Computed values

RPBE//r2SCAN+rVV10 gives the reaction O-H* + Hf(NMe2)4 → O-Hf(NMe2)3* + HNMe2 (first ligand exchange) on amorphous InGaZnO4 with 6.9 OH per nm² (1.16 nm² cell) (remark: r2SCAN+rVV10 missed its lab check on barriers; a barrierless path may exist; a higher saddle may lie on the way; a lower path may exist; one patch of a glass that a learned potential made) an E_TS − E(separated reactants) of 0.70 eV, a backward barrier from the adsorbed products of 0.88 eV and a maximum uphill energy along the full pathway through desorption, from any state to any later one of 1.48 eV.

r2SCAN+rVV10 predicts that wurtzite GaN with La on 8.33% of the cation sites ((0001) film at +1% biaxial strain, one quasi-random Ga44La4N48 cell) has an effective coordination number of gallium of 4.0, an average length of bonds to Ga of 1.965 angstrom, an effective coordination number of lanthanum of 4.1, an average length of bonds to La of 2.339 angstrom, an effective coordination number of nitrogen of 3.8 and an average length of bonds to N of 1.971 angstrom.